## tetragonal platinum tin phosphide (Pt5SnP) [P4/mmm]
PET-OMat-S (machine-learned potential) results
formation energy per atom: -0.41 eV/atom

## rhombohedral Ta2V3Cr intermetallic [R-3m], with the lattice vectors of Zr2V3Cr
HSE12s results
near-Fermi-level density of states (DOS, window half-width ≈ 0.2 eV): 0.491 states/eV per atom

## monoclinic AgO2Sb [C2/c], with the lattice vectors of NaSbO2
r2SCAN+D4 results
remark: without LO-TO splitting
top zone-centre optical mode: 599 cm-1

## Zr6ScGa2N3 [C2/m]
GGA-PBEsol results
remark: without LO-TO splitting
top zone-centre optical mode: 540 cm-1

## MoNi2 [C2/c]
GGA-PBEsol results
K0: 257 GPa

## W2Co [Cmmm]
BLYP results
remark: doubtful: it includes the strain energy of another functional's geometry
formation energy per atom: 0.21 eV/atom

## PtPdNi2Si2 [P4mm]
PET-OMat-S (machine-learned potential) results
remark: without LO-TO splitting
top zone-centre optical mode: 440 cm-1

## cubic RhPdCuAl intermetallic [F-43m]
GGA-PBEsol results
C44: 113.0 GPa
Poisson's ratio νH in the Hill approximation: 0.321
aggregate compressional wave velocity VP: 5.694 km/s
transverse sound velocity vt of the polycrystalline aggregate: 2.926 km/s
Debye temperature from elastic wave velocities: 414.2 K

## AgGeSiP3 [P1]
r²SCAN results
near-Fermi-level density of states (DOS, window half-width ≈ 0.4 eV): 0.101 states/eV per atom

## tetragonal lanthanum tin selenide (La2SnSe) [P4/mmm]
GGA-PBEsol results
remark: without LO-TO splitting
top zone-centre optical mode: 159 cm-1

## rhombohedral BrLiO2Sr2 [R-3m]
r2SCAN+D4 results
remark: doubtful
reciprocal of the direction-averaged inverse hole effective mass: 3.632 m_e

## Cd4HgS4Te [Imm2], -1% biaxial strain in the (001) plane
r²SCAN results
frequency of the lowest Γ-point optical mode (negative values denote imaginary frequencies): 26.44 cm-1

## hexagonal strontium gallium silicide (SrGaSi) [P-6m2]
WC results
V/N: 23.4 Å3/atom

## rhombohedral ordered Ga0.75Al0.25As [R3m], with the lattice vectors of Ga3AlP4
r²SCAN results
average nearest-neighbour interatomic distance: 2.362 Å
average nearest-neighbor distance at the 4-coordinate As site: 2.364 Å

## orthorhombic magnesium bismuth oxide (Mg4Bi6O13) [Amm2]
DFT-LDA results
me*: 0.61 m_e

## Y2BiSbS6 [Pm]
GGA-PBEsol results
Voigt–Reuss–Hill shear modulus: 30.30 GPa
modulus of elasticity (Hill average): 78.42 GPa
Γ-point frequency of the computational cell's topmost phonon branch: 322.1 cm-1
ΔH_mix relative to YSbS3 (P21/m) and YBiS3 (P21/m): -0.096 meV atom⁻¹
Poisson's ratio νH in the Hill approximation: 0.294
aggregate compressional wave velocity VP: 4.512 km/s